Simulation summary

[r²SCAN with the RPA's correction] cubic perovskite BaNbO3 (Pm-3m), neutral O vacancy: oxygen vacancy energy E_vac with the random-phase approximation (RPA) correction = 6.70 eV